| formula | case | method | remark | ΔH(298 K) of reaction [eV] |
|---|---|---|---|---|
| reaction 1/2 [Cu(iPr-amd)]2(g) + 1/2 AlCl3(g) → Cu(s) + 1/2 AlCl(g) + CH3CH(CH3)NC(CH3)NC(CH3)CH3(g) + HCl(g) | iPr-amd: N,N'-diisopropylacetamidinate | ωB97M(2) with measured sublimation enthalpies | the same calculation in ωB97M-V missed its lab check | 2.60 |